Simulation summary

Q: What does DFT (PBEsol) give for NbTi3C2 in Pm, monoclinic?
A: The resistivity at 300 K is 29.2 μΩ cm.

Q: What does PET-OMAD-S (machine-learned potential) give for AgAl4 in R-3m (+1% uniaxial strain along [11-20])?
A: The volume is 16.2 Å³/atom.

Task: estimate the r2SCAN meta-GGA result for Mg6NiPtPd4 in I4/mmm (-1.6% uniaxial strain along [001]).
Answer: mean transverse strain 0.687 %

Task: estimate the SevenNet-l3i5 (machine-learned potential) result for MgNi2Ga in P4/mmm, tetragonal.
Answer: shear modulus (Hill average) 38.76 GPa, Young's modulus (Hill average) 106.4 GPa, elastic constant C11 196.6 GPa, elastic constant C12 94.87 GPa, elastic constant C13 130.8 GPa and elastic constant C33 149.0 GPa

Q: What does RPA@r2SCAN give for CaAgAsO4 in Cmcm, orthorhombic?
A: The formation energy is -1.92 eV/atom.

Task: estimate the HSE06 hybrid DFT result for Ta2WB6 in R-3m, rhombohedral.
Answer: formation energy -0.49 eV/atom

Q: What does r2SCAN+rVV10 give for TlF in P4/nmm, tetragonal (external pressure of 1 GPa)?
A: The change in volume is -3.523 %.

Task: estimate the DFT-LDA result for SrLi2Te2 in I4/mmm, tetragonal.
Answer: lowest optical phonon at the zone centre (negative if imaginary) 71.69 cm⁻¹

Task: estimate the DFT (PBEsol) result for B3As2Sb in I-4m2, tetragonal ([001], [110] shear strain component = +2.25%) (remark: without LO-TO splitting).
Answer: highest zone-center phonon 689 cm-1

Task: estimate the DFT (PBEsol) result for Sc3NiIn2 in P4/mmm, tetragonal.
Answer: bulk modulus 85 GPa

Q: What does r2SCAN meta-GGA give for Ti4Ta4SiGe3 in Amm2, orthorhombic ((100) plane strained biaxially by -2.4%)?
A: The density of states within about 0.4 eV of the Fermi level is 0.541 states/eV per atom, the energy relative to the unstrained cell is 24.75 meV/atom and the mean in-plane stress, positive in tension is -10.18 GPa.

Task: estimate the HSE06+D3 result for H2HgF4 in C2/m (at 1.5 GPa) (remark: doubtful: two programs disagree under rVV10).
Answer: lattice constant b 4.341 Å, lattice constant c 3.742 Å, shortest distance from Hg to its first shell of neighbours 2.168 Å, longest distance from Hg to its first shell of neighbours 2.168 Å and change in volume -6.131 %

Task: estimate the DFT (PBEsol) result for NaRhTe2 in R-3m (remark: doubtful: the gap is so narrow that the bands may be inverted).
Answer: hole mass (harmonic mean over directions) 0.560 m_e

Q: What does DFT (PBEsol) give for In4GaAs4Sb in I-4m2 (-0.75% biaxial strain in the (001) plane) (remark: without LO-TO splitting)?
A: The highest zone-center phonon is 237 cm-1.

Q: What does HSE06 hybrid DFT give for Sc2TiMgN in P4/mmm?
A: The calculated band gap is 0.00 eV.

Q: What does r2SCAN meta-GGA give for NbPt2Cu in Pmmm (on the lattice of WPt2Cu)?
A: The lowest optical phonon at the zone centre (negative if imaginary) is 102.1 cm⁻¹.

Q: What does r2SCAN+SOC give for In2AlN2Sb in P3m1, trigonal?
A: The volume is 19.1 Å³/atom.

Q: What does HSE06 hybrid DFT give for K2TiNbO6 in Fm-3m, cubic (remark: doubtful: it includes the strain energy of another functional's geometry)?
A: The formation energy is -2.36 eV/atom.

Q: What does DFT (PBEsol) give for SrPbCu2As2 in P-3m1, trigonal?
A: The volume is 21.2 Å³/atom.

Q: What does TPSS give for SrCaNH in R3m, rhombohedral?
A: The calculated smallest direct gap is 1.880 eV.

Task: estimate the HISS result for TiTa4 in R-3m (-3.6% biaxial strain in the (0001) plane).
Answer: lowest optical phonon at the zone centre (negative if imaginary) 86.53 cm⁻¹

Q: What does DFT (PBEsol) give for Pt2Ga2Al in P-3m1, trigonal?
A: The elastic constant C33 is 284.4 GPa, the elastic constant C44 is 50.19 GPa, the Drude plasma energy (mean over directions) is 5.436 eV, the Drude plasma energy (in the basal plane) is 5.782 eV, the Drude plasma energy (along c) is 4.667 eV and the resistivity times mean free path, ρλ (mean over directions) is 16.35 10⁻¹⁶ Ω m².

Q: What does r2SCAN+SOC give for Ga4PBi2Sb in R3m?
A: The density of states within about 0.2 eV of the Fermi level is 0.057 states/eV per atom.

Task: estimate the DFT (PBEsol) result for Ta3PtN in Pmmm (remark: without LO-TO splitting).
Answer: highest zone-center phonon 700 cm-1